Simulation summary

| Formula | Space group | Case | Method | Remark | Result |
|---|---|---|---|---|---|
| Hf4Zr2TiN7 | R3m | C_N center (site 4 of 7), 14.3% C | mTASK | - | density of states within about 0.4 eV of the Fermi energy 0.276 states/eV per atom |
| PtTiNb2S8 | P3m1 | O_i× center, 36-atom cell | r²SCAN-L | - | density of states within about 0.4 eV of the Fermi energy 0.377 states/eV per atom |
| La3In4Ge | I4/mcm | Tl_In center, 1 in 16 | r²SCAN+SOC | doubtful: the cells may differ in a second way, such as a distortion that only some of them made, so their differences needn't come from the stated change | density of states within about 0.4 eV of the Fermi energy 0.603 states/eV per atom |
| Ru2NiCuAl2 | P4mm | Ni_Cu× center, 24-atom cell | DFT-LDA | - | density of states within about 0.4 eV of the Fermi energy 0.949 states/eV per atom |
| PtNiCu2Al6 | Cm | Mn_Pt center, 1 in 4 | HSE | - | density of states within about 0.4 eV of the Fermi energy 0.194 states/eV per atom |
| Fe4GaGe3 | R3 | neutral Ga vacancy, 32-atom cell | GGA-PBEsol | - | density of states within about 0.4 eV of the Fermi energy 0.874 states/eV per atom; spin polarization near the Fermi level -53.35 %; total magnetic moment per cell 23.31 μ_B; highest spin magnetic moment among all atomic sites 1.860 μ_B |
| TiIrGe | P-6m2 | Ga_Ge center, 1 in 12 | HSE | - | density of states within about 0.4 eV of the Fermi energy 0.478 states/eV per atom |
| BaFeRhP2 | I-4m2 | - | GGA-PBEsol | - | density of states within about 0.4 eV of the Fermi energy 0.504 states/eV per atom |
| ScNi2Ag | P4/mmm | Ti_Sc center, 1 in 8 | HSE | - | density of states within about 0.4 eV of the Fermi energy 0.432 states/eV per atom |
| Ge2Si5C5Sn2 | R3m | - | HSE | - | density of states within about 0.4 eV of the Fermi energy 0.107 states/eV per atom |
| TaSe2 (tantalum(IV) selenide) | P-6m2 | Pd_Ta center (site 1 of 3), 1 in 16 | TM | doubtful: the cells may differ in a second way, such as a distortion that only some of them made, so their differences needn't come from the stated change | density of states within about 0.4 eV of the Fermi energy 0.540 states/eV per atom |
| CuNi5Te8 | I-4m2 | Zn substituting for Ni (4-fold site), 1 in 10 | HISS | - | density of states within about 0.4 eV of the Fermi energy 0.468 states/eV per atom |
| 2H-NbS2 | P63/mmc | - | TASK | - | density of states within about 0.4 eV of the Fermi energy 0.671 states/eV per atom |
| Ba3ScHf2O9 | P-3m1 | Zr substituting for Hf, 1 in 4 | GGA-PBEsol | - | density of states within about 0.4 eV of the Fermi energy 0.625 states/eV per atom |
| V3Ru5 | Pbam | Hf_V center (8-fold site), 1 in 12 | r²SCAN | - | density of states within about 0.4 eV of the Fermi energy 0.550 states/eV per atom |
| Zr3AlS | Cmcm | - | DFT-LDA | - | density of states within about 0.4 eV of the Fermi energy 0.708 states/eV per atom |
| In2CuAu3Sn3 | P3m1 | - | r²SCAN+SOC | - | density of states within about 0.4 eV of the Fermi energy 0.333 states/eV per atom |
| Ti6Pt7Al16 | Fm-3m | Pb_Al center (13-fold site), 1 in 16 | optPBE-vdW | - | density of states within about 0.4 eV of the Fermi energy 0.400 states/eV per atom |
| PtSi2 | Pnnm | Ga_Si center, 1 in 16 | GGA-PBEsol | - | density of states within about 0.4 eV of the Fermi energy 0.337 states/eV per atom |
| Hf3Si2 | P4/mbm | - | DFT-LDA | - | density of states within about 0.4 eV of the Fermi energy 0.639 states/eV per atom |
| Mg3La4 | Cmmm | neutral Mg vacancy (site 1 of 2), 28-atom cell | r²SCAN+SOC | - | density of states within about 0.4 eV of the Fermi energy 1.270 states/eV per atom |
| SrCa6Mg2 | P4/mmm | Cd_Ca center (site 2 of 3), 1 in 24 | GGA-PBEsol | - | density of states within about 0.4 eV of the Fermi energy 1.099 states/eV per atom |
| Ti | C2/m | Sc substituting for Ti (site 1 of 2), 1 in 36 | HSE | - | density of states within about 0.4 eV of the Fermi energy 0.770 states/eV per atom |
| SrCaNiZn | R3m | V_Zn× center, 28-atom cell | HSE | - | density of states within about 0.4 eV of the Fermi energy 0.523 states/eV per atom |
| Ge6Si5C | Pm | P substituting for Si (site 2 of 5), 1 in 10 | HSEsol | - | density of states within about 0.4 eV of the Fermi energy 0.125 states/eV per atom |
| TaMo2CN2 | P-6m2 | - | rev-vdW-DF2 | - | density of states within about 0.4 eV of the Fermi energy 0.312 states/eV per atom |
| A15 Nb3Ir | - | Au_Nb center, 1 in 24 | r²SCAN | - | density of states within about 0.4 eV of the Fermi energy 0.685 states/eV per atom |
| MgRh4Zn3 | R-3m | - | GGA-PBEsol | - | density of states within about 0.4 eV of the Fermi energy 0.877 states/eV per atom |
| SrCaAg2 | Pmma | V_Ag× center (next to 2 Ag, 6 Ca and 1 Sr), 32-atom cell | r²SCAN+D4+SOC | - | density of states within about 0.4 eV of the Fermi energy 0.568 states/eV per atom |
| TiPdZn2 | F-43m | Cu_Pd center, 1 in 8 | DFT-LDA | - | density of states within about 0.4 eV of the Fermi energy 0.445 states/eV per atom |
| Ni5SnGe | P4/mmm | Sb substituting for Ge, 1 in 4 | HSE | - | density of states within about 0.4 eV of the Fermi energy 0.213 states/eV per atom |
| Ti2VMo2 | R-3m | - | HSE | - | density of states within about 0.4 eV of the Fermi energy 0.874 states/eV per atom |